First-principles data

Crystal; Space group; System; Theory; Work function [eV]
YPd2Ge2; I4/mmm; (100) surface, 6.3 Å film; r2SCAN+SOC; 4.3
PtZn₃; I4/mmm, #139; (100) slab, 9.3-Å-thick slab; DFT (PBEsol); 4.6
AgInSn; R3m, #160; (11-20) slab, 8.4-Å-thick slab; HSE12s; 4.1
C₃HfMoTa₂; R3m, #160; (11-20) slab, 4.7-Å-thick slab; DFT (PBEsol); 3.9
Pd₅V; Cmmm, #65; (100) slab, 7.7-Å-thick slab; hybrid DFT (HSE06); 4.8
Al₃CoRu₂; P4/nmm, #129; (100) slab, 4.1-Å-thick slab; PBEsol+SOC; 4.7
GeOZr₃; Cmcm, #63; (100) slab, 3.5-Å-thick slab; DFT (PBEsol); 3.4
Nb₆Ta₂Ti; C2/m, #12; (001) slab, 10.0-Å-thick slab; DFT (r2SCAN); 3.9
CaGa₂Mg; Fm-3m, #225; (110) slab, 9.8-Å-thick slab; DFT (PBEsol); 3.5
C₃Si₂Ta; I-4m2, #119; (100) slab, 9.5-Å-thick slab; MS1; 4.2
SrAg2In5; -; (010) film, about 12 Å thick (on the ordered crystal's own axes); DFT (PBEsol); 4.0
Ca₃CuN₂O; P4/mmm, #123; (110) slab, 12.3-Å-thick slab; DFT (r2SCAN); 3.4